Simulation summary

At the a dielectric-dependent hybrid with spin–orbit coupling level, the interface of PbTiO3 with K0.5Na0.5Ta0.5Sb0.5O3, pseudomorphic on Ba0.5Pb0.5TiO3(001) (remark: this method failed a lab check: barrier for electrons) shows an E_c(K0.5Na0.5Ta0.5Sb0.5O3) - E_c(PbTiO3) of 1.32 eV. At the HSE06 with spin–orbit coupling level, the interface of In0.5Al0.1875Ga0.3125As with AlAs1−xSbx (x = 0.875), pseudomorphic on InP(001) shows an E_c(AlAs0.125Sb0.875) - E_c(In0.5Al0.1875Ga0.3125As) of 0.716 eV, an E_v(In0.5Al0.1875Ga0.3125As) - E_v(AlAs0.125Sb0.875) of -0.471 eV, a calculated band gap of In0.5Al0.1875Ga0.3125As of 0.931 eV and a calculated band gap of AlAs0.125Sb0.875 of 1.18 eV. At the HSE06 with spin–orbit coupling level, the interface of Hg0.25Zn0.75S0.125Te0.875 with MgS, pseudomorphic on Hg0.1875Cd0.8125S(110) shows an E_c(MgS) - E_c(Hg0.25Zn0.75S0.125Te0.875) of 0.338 eV, an E_v(Hg0.25Zn0.75S0.125Te0.875) - E_v(MgS) of 2.45 eV, a calculated band gap of Hg0.25Zn0.75S0.125Te0.875 of 1.20 eV and a calculated band gap of MgS of 3.98 eV. At the HSE06 with spin–orbit coupling level, In0.1875Ga0.8125As/In0.5Al0.5P on GaAs(001) shows an E_c(In0.5Al0.5P) - E_c(In0.1875Ga0.8125As) of 0.324 eV, an E_v(In0.1875Ga0.8125As) - E_v(In0.5Al0.5P) of 0.841 eV, a calculated band gap of In0.1875Ga0.8125As of 1.03 eV and a calculated band gap of In0.5Al0.5P of 2.20 eV. According to HSE06 with spin–orbit coupling, In0.5Ga0.5As/AlAs on In0.49Ga0.51As(110) has an E_c(AlAs) - E_c(In0.5Ga0.5As) of 0.718 eV, an E_v(In0.5Ga0.5As) - E_v(AlAs) of 0.422 eV, a calculated band gap of In0.5Ga0.5As of 0.685 eV and a calculated band gap of AlAs of 1.83 eV. According to HSE06 with spin–orbit coupling, GaAs0.5Sb0.5/In0.1875Al0.8125As0.6875Sb0.3125 on InP(001) has an E_c(In0.1875Al0.8125As0.6875Sb0.3125) - E_c(GaAs0.5Sb0.5) of 0.430 eV, an E_v(GaAs0.5Sb0.5) - E_v(In0.1875Al0.8125As0.6875Sb0.3125) of 0.450 eV, a calculated band gap of GaAs0.5Sb0.5 of 0.741 eV and a calculated band gap of In0.1875Al0.8125As0.6875Sb0.3125 of 1.62 eV. According to HSE06 with spin–orbit coupling, the interface of Si1−xGex (x = 0.9375) with Si, pseudomorphic on Si0.25Ge0.75(001) has an E_c(Si) - E_c(Si0.0625Ge0.9375) of -0.739 eV, an E_v(Si0.0625Ge0.9375) - E_v(Si) of 0.589 eV, a calculated band gap of Si0.0625Ge0.9375 of 0.778 eV and a calculated band gap of Si of 0.627 eV. According to HSE06 with spin–orbit coupling, the interface of ZnxCd1−xSe (x = 0.3125) with ZnxMg1−xSe (x = 0.5), pseudomorphic on Zn0.5Mg0.5Se(001) has an E_c(Zn0.5Mg0.5Se) - E_c(Zn0.3125Cd0.6875Se) of 0.833 eV, an E_v(Zn0.3125Cd0.6875Se) - E_v(Zn0.5Mg0.5Se) of 0.503 eV, a calculated band gap of Zn0.3125Cd0.6875Se of 1.53 eV and a calculated band gap of Zn0.5Mg0.5Se of 2.86 eV. At the HSE06 with spin–orbit coupling level, In0.75Ga0.25As/In0.125Al0.875As0.6875Sb0.3125 on AlAs0.25Sb0.75(001) shows an E_c(In0.125Al0.875As0.6875Sb0.3125) - E_c(In0.75Ga0.25As) of 1.04 eV, an E_v(In0.75Ga0.25As) - E_v(In0.125Al0.875As0.6875Sb0.3125) of 0.0339 eV, a calculated band gap of In0.75Ga0.25As of 0.319 eV and a calculated band gap of In0.125Al0.875As0.6875Sb0.3125 of 1.39 eV. According to HSE06 with spin–orbit coupling, the interface of In0.5Ga0.5As0.9375P0.0625 with In0.5Al0.5As0.875P0.125, pseudomorphic on InP(001) has an E_c(In0.5Al0.5As0.875P0.125) - E_c(In0.5Ga0.5As0.9375P0.0625) of 0.525 eV, an E_v(In0.5Ga0.5As0.9375P0.0625) - E_v(In0.5Al0.5As0.875P0.125) of 0.283 eV, a calculated band gap of In0.5Ga0.5As0.9375P0.0625 of 0.698 eV and a calculated band gap of In0.5Al0.5As0.875P0.125 of 1.51 eV. According to HSE06 with spin–orbit coupling, the interface of In0.25Ga0.75As0.25Sb0.75 with GaSb, pseudomorphic on GaSb(001) has an E_c(GaSb) - E_c(In0.25Ga0.75As0.25Sb0.75) of 0.331 eV, an E_v(In0.25Ga0.75As0.25Sb0.75) - E_v(GaSb) of -0.0426 eV, a calculated band gap of In0.25Ga0.75As0.25Sb0.75 of 0.301 eV and a calculated band gap of GaSb of 0.589 eV. According to HSE06 with spin–orbit coupling, the interface of InxGa1−xAs (x = 0.5) with In0.1875Al0.75Ga0.0625As0.625Sb0.375, pseudomorphic on InP(001) has an E_c(In0.1875Al0.75Ga0.0625As0.625Sb0.375) - E_c(In0.5Ga0.5As) of 0.962 eV, an E_v(In0.5Ga0.5As) - E_v(In0.1875Al0.75Ga0.0625As0.625Sb0.375) of -0.0448 eV, a calculated band gap of In0.5Ga0.5As of 0.652 eV and a calculated band gap of In0.1875Al0.75Ga0.0625As0.625Sb0.375 of 1.57 eV. According to a dielectric-dependent hybrid with spin–orbit coupling, β-Al0.75In0.25GaO3/β-Al1.5Ga0.5O3 on β-Al1.25In0.25Ga0.5O3(001) has an E_c(β-Al1.5Ga0.5O3) - E_c(β-Al0.75In0.25GaO3) of 0.903 eV, a calculated band gap of β-Al0.75In0.25GaO3 of 5.58 eV and a calculated band gap of β-Al1.5Ga0.5O3 of 6.75 eV. According to HSE06 with spin–orbit coupling, In0.9375Ga0.0625As/In0.1875Ga0.8125Sb on In0.75Al0.25As(001) has an E_c(In0.1875Ga0.8125Sb) - E_c(In0.9375Ga0.0625As) of 0.906 eV, an E_v(In0.9375Ga0.0625As) - E_v(In0.1875Ga0.8125Sb) of -0.736 eV, a calculated band gap of In0.9375Ga0.0625As of 0.333 eV and a calculated band gap of In0.1875Ga0.8125Sb of 0.502 eV. At the HSE06 with spin–orbit coupling level, the interface of InxGa1−xAs (x = 0.9375) with GaAs1−xSbx (x = 0.875), pseudomorphic on AlAs0.25Sb0.75(001) shows an E_c(GaAs0.125Sb0.875) - E_c(In0.9375Ga0.0625As) of 0.783 eV, an E_v(In0.9375Ga0.0625As) - E_v(GaAs0.125Sb0.875) of -0.523 eV, a calculated band gap of In0.9375Ga0.0625As of 0.321 eV and a calculated band gap of GaAs0.125Sb0.875 of 0.581 eV. According to a dielectric-dependent hybrid with spin–orbit coupling, the interface of SrGeO3 with NaSbO3, pseudomorphic on LaAlO3(001) (remark: this method failed a lab check: barrier for electrons) has an E_c(NaSbO3) - E_c(SrGeO3) of 0.443 eV. According to HSE06 with spin–orbit coupling, the interface of Ge1−xSnx (x = 0.09375) with Si1−xGex (x = 0.53125), pseudomorphic on Si0.5Ge0.5(001) has an E_c(Si0.46875Ge0.53125) - E_c(Ge0.90625Sn0.09375) of -0.116 eV, an E_v(Ge0.90625Sn0.09375) - E_v(Si0.46875Ge0.53125) of 0.696 eV, a calculated band gap of Ge0.90625Sn0.09375 of 0.385 eV and a calculated band gap of Si0.46875Ge0.53125 of 0.965 eV. At the HSE06 with spin–orbit coupling level, the interface of InxAl1−xAs (x = 0.5625) with InxGa1−xSb (x = 0.5), pseudomorphic on GaSb(110) shows an E_c(In0.5Ga0.5Sb) - E_c(In0.5625Al0.4375As) of 0.573 eV, an E_v(In0.5625Al0.4375As) - E_v(In0.5Ga0.5Sb) of -0.868 eV, a calculated band gap of In0.5625Al0.4375As of 0.687 eV and a calculated band gap of In0.5Ga0.5Sb of 0.392 eV. At the HSE06 with spin–orbit coupling level, the interface of GaAs1−xSbx (x = 0.625) with AlAs, pseudomorphic on AlAs0.6Sb0.4(001) shows an E_c(AlAs) - E_c(GaAs0.375Sb0.625) of 0.0227 eV, an E_v(GaAs0.375Sb0.625) - E_v(AlAs) of 0.989 eV, a calculated band gap of GaAs0.375Sb0.625 of 0.659 eV and a calculated band gap of AlAs of 1.67 eV. At the HSE06 with spin–orbit coupling level, the interface of InxGa1−xAs (x = 0.875) with Al0.5625Ga0.4375As0.6875Sb0.3125, pseudomorphic on In0.375Al0.625As(001) shows an E_c(Al0.5625Ga0.4375As0.6875Sb0.3125) - E_c(In0.875Ga0.125As) of 1.07 eV, an E_v(In0.875Ga0.125As) - E_v(Al0.5625Ga0.4375As0.6875Sb0.3125) of 0.0828 eV, a calculated band gap of In0.875Ga0.125As of 0.376 eV and a calculated band gap of Al0.5625Ga0.4375As0.6875Sb0.3125 of 1.53 eV. According to a dielectric-dependent hybrid with spin–orbit coupling, the interface of CaSnO3 with AgNbO3, pseudomorphic on Y0.5Bi0.5ScO3(001) (remark: this method failed a lab check: barrier for electrons) has an E_c(AgNbO3) - E_c(CaSnO3) of -1.10 eV. According to a dielectric-dependent hybrid with spin–orbit coupling, the interface of BiInO3 with AgTaO3, pseudomorphic on NdScO3(001) (remark: this method failed a lab check: barrier for electrons) has an E_c(AgTaO3) - E_c(BiInO3) of -0.390 eV. At the HSE06 with spin–orbit coupling level, the interface of InxGa1−xAs (x = 0.5) with Al0.625Ga0.375As0.4375Sb0.5625, pseudomorphic on InP(110) shows an E_c(Al0.625Ga0.375As0.4375Sb0.5625) - E_c(In0.5Ga0.5As) of 0.963 eV, an E_v(In0.5Ga0.5As) - E_v(Al0.625Ga0.375As0.4375Sb0.5625) of -0.192 eV, a calculated band gap of In0.5Ga0.5As of 0.644 eV and a calculated band gap of Al0.625Ga0.375As0.4375Sb0.5625 of 1.42 eV. At the HSE06 with spin–orbit coupling level, the interface of Si1−xGex (x = 0.34375) with Si, pseudomorphic on Si0.75Ge0.25(001) shows an E_c(Si) - E_c(Si0.65625Ge0.34375) of -0.271 eV, an E_v(Si0.65625Ge0.34375) - E_v(Si) of 0.237 eV, a calculated band gap of Si0.65625Ge0.34375 of 0.996 eV and a calculated band gap of Si of 0.961 eV. At the HSE06 with spin–orbit coupling level, the interface of Si0.25Ge0.6875Sn0.0625 with Si1−xGex (x = 0.25), pseudomorphic on Si0.5Ge0.5(001) shows an E_c(Si0.75Ge0.25) - E_c(Si0.25Ge0.6875Sn0.0625) of -0.333 eV, an E_v(Si0.25Ge0.6875Sn0.0625) - E_v(Si0.75Ge0.25) of 0.571 eV, a calculated band gap of Si0.25Ge0.6875Sn0.0625 of 0.631 eV and a calculated band gap of Si0.75Ge0.25 of 0.869 eV. According to HSE06 with spin–orbit coupling, AlAs0.375Sb0.625/Hg0.4375Zn0.5625Se0.3125Te0.6875 on ZnTe(110) (remark: this method failed a lab check: barrier for electrons) has an E_c(Hg0.4375Zn0.5625Se0.3125Te0.6875) - E_c(AlAs0.375Sb0.625) of -0.804 eV. At the HSE06 with spin–orbit coupling level, In0.5625Ga0.4375As0.0625Sb0.9375/In0.375Al0.625As0.625Sb0.375 on In0.125Al0.875Sb(001) shows an E_c(In0.375Al0.625As0.625Sb0.375) - E_c(In0.5625Ga0.4375As0.0625Sb0.9375) of 0.228 eV, an E_v(In0.5625Ga0.4375As0.0625Sb0.9375) - E_v(In0.375Al0.625As0.625Sb0.375) of 0.523 eV, a calculated band gap of In0.5625Ga0.4375As0.0625Sb0.9375 of 0.190 eV and a calculated band gap of In0.375Al0.625As0.625Sb0.375 of 0.940 eV. According to a dielectric-dependent hybrid with spin–orbit coupling, the interface of LaxBi1−xScO3 (x = 0.5) with PbTiO3, pseudomorphic on GdScO3(001) (remark: this method failed a lab check: barrier for electrons) has an E_c(PbTiO3) - E_c(La0.5Bi0.5ScO3) of -1.16 eV. At the HSE06 with spin–orbit coupling level, the interface of Si1−xGex (x = 0.40625) with Si1−xGex (x = 0.03125), pseudomorphic on Si(001) shows an E_c(Si0.96875Ge0.03125) - E_c(Si0.59375Ge0.40625) of -0.129 eV, an E_v(Si0.59375Ge0.40625) - E_v(Si0.96875Ge0.03125) of 0.396 eV, a calculated band gap of Si0.59375Ge0.40625 of 0.831 eV and a calculated band gap of Si0.96875Ge0.03125 of 1.10 eV. According to HSE06 with spin–orbit coupling, the interface of InxGa1−xAs (x = 0.875) with In0.3125Al0.1875Ga0.5Sb, pseudomorphic on In0.875Al0.125As(110) has an E_c(In0.3125Al0.1875Ga0.5Sb) - E_c(In0.875Ga0.125As) of 0.945 eV, an E_v(In0.875Ga0.125As) - E_v(In0.3125Al0.1875Ga0.5Sb) of -0.742 eV, a calculated band gap of In0.875Ga0.125As of 0.337 eV and a calculated band gap of In0.3125Al0.1875Ga0.5Sb of 0.539 eV. According to HSE06 with spin–orbit coupling, the interface of InAs with Al0.5Ga0.5As0.25Sb0.75, pseudomorphic on InP(001) has an E_c(Al0.5Ga0.5As0.25Sb0.75) - E_c(InAs) of 1.15 eV, an E_v(InAs) - E_v(Al0.5Ga0.5As0.25Sb0.75) of -0.284 eV, a calculated band gap of InAs of 0.319 eV and a calculated band gap of Al0.5Ga0.5As0.25Sb0.75 of 1.19 eV. At the HSE06 with spin–orbit coupling level, the interface of InAs1−xPx (x = 0.25) with InAs1−xPx (x = 0.625), pseudomorphic on InAs0.625P0.375(001) shows an E_c(InAs0.375P0.625) - E_c(InAs0.75P0.25) of 0.164 eV, an E_v(InAs0.75P0.25) - E_v(InAs0.375P0.625) of 0.152 eV, a calculated band gap of InAs0.75P0.25 of 0.547 eV and a calculated band gap of InAs0.375P0.625 of 0.864 eV.